Calculated properties

| formula | space group | system | functional | remark | isotropic ¹¹⁹Sn hyperfine coupling a [MHz] | axial ¹¹⁹Sn hyperfine coupling b (A∥ = a + 2b) [MHz] |
|---|---|---|---|---|---|---|
| rutile stannic oxide | P4_2/mnm, No. 136 | Pt_{Sn} center, charge +1, spin 1/2, about D2h symmetry, nucleus: Sn with 6 O at 2.05 to 2.16 Å, 3.73 Å from the atom with the most spin, mean of 4 alike | PBEsol on HSE06 geometries | the isotropic part lacks core polarization | 41.7 | 1.15 |